Within rev-vdW-DF2, Al(CH₃)₃Cl on Al-terminated Al₃Ta(110) with 8.6 C atoms per nm² preadsorbed (A = 1.4 nm²) (remark: the surface itself rearranges; the layer rearranges into a lower form than its reference; the layer has a lower arrangement that the search missed; may include a further rebuilding of the surface) is found to have a maximum harmonic vibrational wavenumber of the adsorbate of 3085 cm-1.